## W4SbAs2Se8 (001) surface in P-1, triclinic
r2SCAN+D4 results
E_vac − E_VBM: 4.94 eV

## LaIr2InN (110) surface in Cmcm, orthorhombic
DFT (r2SCAN) results
surface energy: 1.24 J m⁻²

## LiGa3As2Te2 in F-43m, cubic
r2SCAN+rVV10 results
cell volume per atom: 25.5 Å3/atom

## V4Mn5Al in P4/m, tetragonal
DFT (r2SCAN) results
crystallographic density D_x: 6.24 g/cm3
E_compound − E_competing phases: 10 meV/atom
E_coh: 4.12 eV per atom
electronic density of states at the Fermi level N(E_F): 0.40 per eV per atom

## Ba4ZrAs4 in P42/nmc, tetragonal
r2SCAN+rVV10 results
shear modulus μ: 17 GPa
Young's modulus E: 44 GPa

## Bi2AsS2 in C2/m
GLLB-SC results
calculated minimum direct gap minus fundamental gap from GLLB-SC: 0.03 eV

## Li5Hf13N16 in P2/m, monoclinic
DFT (r2SCAN) results
compression modulus: 212 GPa

## RbNa2PO4 in I-42m, tetragonal
DFT (r2SCAN) results
voltage to remove the most loosely bound sodium atom: 4.41 V
V(pristine) − V(with one vacancy) for the most weakly bound Na atom: -7.5 Å3
binding energy of the most weakly bound Na atom: 4.41 eV
M_tot(cell with one Na atom removed) − M_tot(pristine cell): 1 μB
onset potential for sodium extraction: 4.41 V

## Mn3Co4Al in I4/mmm, (001) surface
DFT (r2SCAN) results
surface energy: 2.22 J m⁻²

## Ca9Mg4Sb9 in Pbam, orthorhombic
DFT (r2SCAN) results
net spin moment: 0.00 μB per atom

## Zr19C16As4 in C2/m, (100) surface
DFT (r2SCAN) results
surface energy: 2.34 J m⁻²

## TaWTcC2N in Amm2, orthorhombic
DFT (r2SCAN) results
net spin moment: 0.00 μB per atom

## Rb4CaY2HfO8 in Cmce, orthorhombic
hybrid DFT (HSE06) results
calculated E_g: 5.19 eV

## Zr4Al4C7 in P-3m1, trigonal
DFT (r2SCAN) results
formation energy from the elements: -0.64 eV per atom

## Pt2Ga2Si in P-3m1, trigonal
DFT (r2SCAN) results
cell volume per atom: 16.0 Å3/atom

## Si2AsH4 in R-3, neutral Si vacancy, Si-rich
DFT (r2SCAN) results
formation energy E_f: 0.15 eV

## SrCd3B8O16 in P63, hexagonal
DFT (r2SCAN) results
compression modulus: 186 GPa

## PtAl7F24 in P-1, triclinic
r2SCAN0 results
cell volume per atom: 10.8 Å3/atom

## Bi4MgS7 in C2/m
r2SCAN+rVV10 results
compression modulus: 46 GPa

## Ba3SrSi2 (100) surface in P21/m, monoclinic
DFT (r2SCAN) results
remark: on (100), with the saddle 0.08 eV below the gas
r²SCAN barrier height E_b for dissociative chemisorption of gaseous NH3: 0.00 eV

## Li29Mg2O(CN2)15(NH2) in Cm, monoclinic
DFT (r2SCAN) results
net spin moment: 0.00 μB per atom

## Ni5BeGa2B2 in P4/mbm, tetragonal
DFT (r2SCAN) results
crystallographic density D_x: 7.84 g/cm3
E_compound − E_competing phases: 149 meV/atom
E_coh: 4.73 eV per atom
electronic density of states at the Fermi level N(E_F): 0.41 per eV per atom

## Tl2Pt2O7 in Fd-3m, start: r²SCAN, carriers: both
G₀W₀@r2SCAN results
hole mass m_h at the G_0W_0 level (max. over directions): 1.45 m_0
assured DOS mass m_d* for holes from G₀W₀: 1.39 m_0
N_v*K* (holes, G_0W_0): 0.9
assured Fermi surface complexity factor for holes from G0W0: 0.9

## Mg2Cd2TeSe3 in C2, monoclinic
r2SCAN+rVV10 results
formation energy from the elements: -1.00 eV per atom